Zr3InN [#63] by HSE06 => calculated band gap 0.00 eV
Sc2V3O8 [C2/m] by HSE06 => largest atomic moment 1.51 μB, magnetisation 0.00 T, lead of parallel spins over the best other order -17 meV per magnetic atom
Ca5Sn2 [#66] by r2SCAN => formation energy -0.61 eV per atom
Nd3Ag4Sn4 [#71] by r2SCAN => formation energy -0.61 eV per atom
CeFe9Si4 [I4/mcm] by r2SCAN => density 6.77 g/cm³, energy above competing phases 19 meV/atom, cohesive energy 4.91 eV/atom, states at Fermi level 0.76 per eV per atom
V11Ge8 [#62], (100)-oriented surface by RPBE (remark: on (100), nearest to V) => barrier to splitting gaseous N2 in RPBE 0.22 eV
Ca4Bi2O [I4/mmm] by r²SCAN+rVV10, without spin-orbit coupling, averaged at 300 K, over all directions => mean hole mass 0.38 mₑ
Hf8NbTe7Se32 [#12] by HSE06 => calculated band gap 0.72 eV
U3NbC4 [Pm-3m] by optB86b-vdW => surface energy of the lowest termination of the easiest face 1.81 J/m², work function of the lowest termination of the easiest face 2.53 eV
Sc3Fe2Si3 [#63] by a learned potential, on slabs that it relaxed and DFT didn't => mean surface energy of the equilibrium shape, from slabs that a learned potential relaxed and DFT didn't 2.02 J/m², share of the equilibrium shape on its main form of face, from slabs that a learned potential relaxed and DFT didn't 20 %, flatness of the equilibrium shape, from slabs that a learned potential relaxed and DFT didn't 1.214, elongation of the equilibrium shape, from slabs that a learned potential relaxed and DFT didn't 1.09, sphericity of the equilibrium shape, from slabs that a learned potential relaxed and DFT didn't 0.95
In2Sb2Te5 [#164], (0001)-oriented surface by rev-vdW-DF2 => work function 5.11 eV
La2Sn2O7 [Fd-3m] by DD-RSH-CAM with spin-orbit coupling => calculated band gap 5.53 eV [measured: optical gap 3.93 eV (cubic, hydrothermal powder, 13 nm crystallites, from absorption edge, UV-vis diffuse reflectance)]